MgPd$_{6}$Cu$_{2}$ (P4$_{2}$/mnm) | r2SCAN | ΔH$_{f}$: -0.25 eV/atom
Mg2Si2As3P (C2), Rh on Si's site | the study of a defect (r²SCAN, against HSE06's band edges) | energy of formation of the defect with the Fermi energy at the gap centre, in the growth limit that favours it: 2.97 eV | formation energy of the defect on its preferred site (Fermi level at midgap, most favourable chemical potentials): 2.97 eV
LaGaSe2 (P21/m) | HSE06 | computed minimum vertical gap between the valence and conduction bands: 1.28 eV | computed band-gap energy (incl. SOC): 0.42 eV
higher manganese silicide Mn$_{4}$Si$_{7}$, N interstitial defect (N$_{i}$) | r2SCAN | relaxation volume of one N interstitial: 9.4 Å^3 | change in total magnetization of the cell upon insertion of one N atom: 1 Bohr magnetons